Computed values

Q: What does r2SCAN-D4//ωB97X-D3(BJ) give for the gas-phase electron-impact dissociative ionization e + WFCl$_3$ → WFCl$_2$⁺ + Cl + 2e (remark: not checked against measurements; a ground state's spin is unsure)?
A: The thermodynamic threshold (T = 0 K) is 12.09 eV.

Q: What does PBE0-D3(BJ)//ωB97X-D3(BJ) give for the gas-phase dissociative electron attachment e⁻ + GeBrI3 → GeI3⁻ + Br (remark: not checked against measurements)?
A: The thermodynamic threshold (T = 0 K) is -0.78 eV.

Q: What does ωB97M-V//ωB97X-D3(BJ) give for dissociative ionization of gaseous CoS by electron impact to give Co + S⁺ + 2 e⁻ (remark: not checked against measurements; the double hybrid and the other functionals disagree)?
A: The thermodynamic threshold (T = 0 K) is 14.02 eV.

Task: estimate the B2GP-PLYP-D3(BJ)//ωB97X-D3(BJ) result for the gas-phase ion-pair formation e⁻ + Mn(CO)5 → Mn(CO)4⁻ + CO⁺ + e⁻ (remark: not checked against measurements).
Answer: thermodynamic threshold (T = 0 K) 13.25 eV

Q: What does PBE0-D3(BJ)//ωB97X-D3(BJ) give for the gas-phase dissociative electron attachment e⁻ + c-C4H2F4 → C4H2F3⁻ (SMILES F[C]1C=CC1(F)F) + F (parent molecule: 3,3,4,4-tetrafluorocyclobutene) (remark: not checked against measurements)?
A: The thermodynamic threshold (T = 0 K) is 3.73 eV.

Q: What does B2GP-PLYP-D3(BJ)//ωB97X-D3(BJ) give for the gas-phase dissociative electron attachment e⁻ + SnHEt → SnEt + H⁻ (remark: not checked against measurements)?
A: The thermodynamic threshold (T = 0 K) is 2.01 eV.

Q: What does ωB97M-V//ωB97X-D3(BJ) give for the gas-phase ion-pair formation e⁻ + GaHF2 → GaHF⁺ + F⁻ + e⁻ (remark: not checked against measurements)?
A: The thermodynamic threshold (T = 0 K) is 9.98 eV.

Task: estimate the PBE0-D3(BJ)//ωB97X-D3(BJ) result for the gas-phase ion-pair formation e⁻ + InCl2(NC4H8) → InCl2⁻ + NC4H8⁺ (rearranged) + e⁻ (ligand: pyrrolidino) (remark: not checked against measurements).
Answer: thermodynamic threshold (T = 0 K) 4.23 eV

Task: estimate the r2SCAN-D4//ωB97X-D3(BJ) result for the reaction Mo(OAc)$_3$(g) + e⁻ → Mo(OAc)$_2$(g) + OAc⁻(g) (remark: not checked against measurements).
Answer: thermodynamic threshold (T = 0 K) 1.10 eV

Task: estimate the B2GP-PLYP-D3(BJ)//ωB97X-D3(BJ) result for the gas-phase ion-pair formation e⁻ + La(OMe)3 → La(OMe)2⁺ + OCH3⁻ + e⁻ (remark: not checked against measurements).
Answer: thermodynamic threshold (T = 0 K) 7.91 eV

Task: estimate the B2GP-PLYP-D3(BJ)//ωB97X-D3(BJ) result for the dissociation of an isolated GaFI molecule into GaI and F⁻ upon capture of a free electron (remark: not checked against measurements).
Answer: thermodynamic threshold (T = 0 K) -0.08 eV

Task: estimate the r2SCAN-D4//ωB97X-D3(BJ) result for the gas-phase dissociative electron attachment e⁻ + HfCl4(CO) → HfCl3(CO) + Cl⁻ (remark: not checked against measurements).
Answer: thermodynamic threshold (T = 0 K) 0.90 eV

Q: What does B2GP-PLYP-D3(BJ)//ωB97X-D3(BJ) give for the gas-phase ion-pair formation e⁻ + PHEt → PEt⁺ + H⁻ + e⁻ (remark: not checked against measurements)?
A: The thermodynamic threshold (T = 0 K) is 10.76 eV.

Task: estimate the PBE0-D3(BJ)//ωB97X-D3(BJ) result for the gas-phase ion-pair formation e⁻ + Se(OH)(OMe) → Se(OH)⁻ + OCH3⁺ (rearranged) + e⁻ (remark: not checked against measurements).
Answer: thermodynamic threshold (T = 0 K) 7.98 eV

Q: What does B2GP-PLYP-D3(BJ)//ωB97X-D3(BJ) give for the gas-phase ion-pair formation e⁻ + GeH2Me2 → GeH2Me⁺ + CH3⁻ + e⁻ (remark: not checked against measurements)?
A: The thermodynamic threshold (T = 0 K) is 10.62 eV.

Task: estimate the ωB97M-V//ωB97X-D3(BJ) result for the gas-phase dissociative electron attachment e⁻ + SeOF4 → SeF4 + O⁻ (remark: not checked against measurements).
Answer: thermodynamic threshold (T = 0 K) 0.27 eV